formula; symmetry; system; functional; remark; relaxation volume of the defect with charge -2, electron chemical potential at the VBM [Å³]; relaxation volume in charge state -2 with the Fermi level at the conduction band minimum [Å³]; dΔE_f/dε for (001) in-plane biaxial strain (positive in tension), q = -2, ε_F = 0 at the VBM [meV/%]; strain derivative of the defect formation energy for uniaxial stress along [100] (tensile strain positive), charge state -2, E_F at the VBM, minimum over defect orientations [meV/%]; maximum strain derivative of the defect formation energy over orientations, uniaxial tension along [100], charge state -2, Fermi level at the VBM [meV/%]
4H-SiC; P63mc; Be substitutional on Si next to a B substitutional on C, lowest-energy configuration for each charge state; DD-r²SCAN; not checked against measurements; 4.4; 3.4; -33; -42; 1